{"compound": "ferroelectric Pca2_1 Hf0.5Zr0.5O2(001) film sandwiched between Ta(110) electrodes under short-circuit conditions", "system": "8 cation planes thick, ordered alloy, bcc Ta strained to fit the film, abrupt single-domain model, polarization counted from cubic fluorite, polarized from bottom to top, with one O moved from the film's outermost layer into the electrode at the top interface, one per 79 Å², neutral cell", "method": "r²SCAN+rVV10", "remark": "not checked against measurements", "distance from the emptied site to the nearest Zr (after relaxation) [Å]": 2.10, "distance from the emptied site to the nearest Ta (after relaxation) [Å]": 2.16, "distance from the emptied site to the nearest O (after relaxation) [Å]": 2.06, "distance from the emptied site to the nearest Hf (after relaxation) [Å]": 2.13, "distance from the moved O to the nearest Ta (after relaxation) [Å]": 2.07}
{"compound": "amorphous In-Ga-O with In:Ga = 1:1", "system": "O atom (bonded to 2 In and 1 Ga at 1.83 to 2.12 Å), defect-free, melt-quenched sample 6", "method": "LAK on r²SCAN geometries", "remark": "such values missed their lab check; a learned potential made the glass", "quadrupole coupling C_Q of ¹⁷O [MHz]": -2.15}
{"compound": "cassiterite (stannic oxide)", "system": "Mn dopant on a Sn site (MnSn), defect conc. 1E20/cm³, zero charge, 3 unpaired e⁻", "method": "PBEsol (partly with r²SCAN force constants) + T-matrix and Boltzmann transport", "remark": "the same calculation in r2SCAN missed its lab check; leaves out scattering by the defect's spin or reorientation", "lattice thermal conductivity at 300 K (perpendicular to c) [W/(m K)]": 29.2, "lattice thermal conductivity at 300 K (along c) [W/(m K)]": 41.2}
{"compound": "elementary reaction cyclo[CCHCHCHCHCH]_ads → cyclo[CCCHCHCHCH]_ads + H_ads over Si/Ti-terminated C54-type TiSi2(131) (axis setting a < b < c)", "method": "harmonic transition-state theory on RPBE//rev-vdW-DF2", "log10 of the forward rate constant in s⁻¹ (200 °C)": 3.9, "log10 of the forward rate constant in s⁻¹ (300 °C)": 5.5, "log10 of the forward rate constant in s⁻¹ (400 °C)": 6.7, "log10 of the backward rate constant in s⁻¹ (300 °C, per site at unit coverages)": 7.4}
{"compound": "diplatinum silicide (Pt2Si)", "space_group": "#139", "system": "freestanding 0.66 nm (101) film, atomic layers: 6, termination: Pt on Si (both faces), unrelaxed first interlayer spacing: 0.82 Å, temperature: 300 K, current direction: [010]", "method": "RPBE on rescaled r²SCAN geometries", "remark": "not checked against measurements", "ballistic conductance per width (Fermi level shifted by -0.2 eV) [G₀/nm]": 4.00, "ballistic conductance per width (Fermi level shifted by -0.1 eV) [G₀/nm]": 4.04, "ballistic conductance per width (Fermi level shifted by +0.1 eV) [G₀/nm]": 4.36, "ballistic conductance per width (Fermi level shifted by +0.2 eV) [G₀/nm]": 4.90}
{"compound": "amorphous InGaZnO4 (cooled at 270 K/ps)", "system": "H atom (of a hydroxyl; nearest O at 1.005 and 1.62 Å; its O has Zn at 2.04 Å (which has 4 O), In at 2.15 Å (5 O), In at 2.28 Å (4 O)) at interstitial H (charge -1; as a hydroxyl; nearest metals In at 2.4 Å, In at 2.6 Å, Zn at 2.6 Å, Zn at 2.8 Å and Ga at 2.9 Å)", "method": "DFT (r2SCAN)", "remark": "such values missed their lab check, which had only other elements; a learned potential made the glass; it may ionize in a larger cell; metals trap two of the electrons, and in HSE06 such forms are almost never as stable as charge +1; includes a lasting rearrangement of the glass", "quadrupole coupling C_Q of ²H [MHz]": 0.182, "field-gradient asymmetry η": 0.08}
{"compound": "amorphous In-Ga-Zn oxide (In:Ga:Zn = 3:2:1)", "system": "Ga atom (bonded to 4 O; 3.54 Å from the defect) at interstitial H (charge -1; as H on metal; nearest metals In at 1.8 Å, Zn at 2.1 Å, Ga at 2.7 Å, Zn at 3.1 Å and Ga at 3.5 Å)", "method": "DFT (r2SCAN)", "remark": "such values missed their lab check; a learned potential made the glass; usually not the lowest form at this charge", "quadrupole coupling C_Q of ⁷¹Ga [MHz]": 19.9, "field-gradient asymmetry η": 0.35}
{"compound": "WC", "space_group": "P-6m2", "system": "Ge migration by the vacancy mechanism, on W's site, paired with a vacancy of W", "method": "PBEsol on r²SCAN geometries", "remark": "not checked against measurements; activation energies built on it missed their lab check", "migration barrier (within the (001) plane) [eV]": 3.49, "upper bound on the migration barrier (in all three dimensions) [eV]": 4.14, "top of the highest hop in which the guest moves (above the lowest guest-vacancy pair) [eV]": 0.29}
{"compound": "Ce-substituted InGaZnO4 (R3m, 11.1% of the Zn sublattice, 1.4×10²¹ cm⁻³)", "system": "crystal with separate Ga and Zn layers, neutral dopants in a periodic supercell, undoped r2SCAN lattice parameters, without SOC", "method": "LAK on r²SCAN geometries", "remark": "not checked against measurements; one dopant per cell can't show mixed charge states", "number of free electrons per dopant": 1}
{"compound": "HfO2(-111) (monoclinic, hydroxylated, 2.3 terminal OH + 2.3 bridging OH + 2.3 H2O per nm²)", "system": "adsorbed product of the step O-H* + AlMe3 → O-AlMe2* + CH4, surface concentration Γ = 0.76 nm⁻²", "method": "r²SCAN on r²SCAN+rVV10 geometries", "remark": "the product may have lower forms", "shift of the vacuum level by the adsorbate (relative to the adsorbate-free surface) [eV]": 0.32}
{"compound": "ZB indium(III) phosphide", "system": "Cd dopant on an In site adjacent to a vacancy on the P sublattice (CdIn–VP), defect charge of 0", "method": "DFT (r2SCAN)", "remark": "the vacancy's electrons may be shared out unevenly", "Bader charge of In (mean over 3 atoms 5.1 Å from the defect's centre) [e]": 0.82, "Bader charge of P (mean over 2 atoms 5.4 Å from the defect's centre) [e]": -0.82, "Bader charge of P (one atom 5.5 Å from the defect's centre) [e]": -0.81}
{"compound": "silicon carbide (SiC)", "space_group": "#216", "system": "C-site F impurity at the Lomer edge dislocation with Si core, Burgers vector 1/2⟨110⟩, line along ⟨110⟩, glide plane (001), core structure: 5/7 ring, one defect per 12.3 Å of line", "method": "HSE06 on r²SCAN geometries", "remark": "not checked against measurements; the crystal between the cell's cores is strongly sheared", "most stable charge state (at the core, Fermi level at mid-gap) [e]": 1, "most stable charge state (in the bulk, Fermi level at mid-gap) [e]": 2, "transition level above the bulk valence band (+3/+1, at the core) [eV]": 0.91, "transition level above the bulk valence band (+1/0, at the core) [eV]": 1.79, "transition level above the bulk valence band (+3/+2, in the bulk) [eV]": 1.09, "transition level above the bulk valence band (+2/+1, in the bulk) [eV]": 1.24}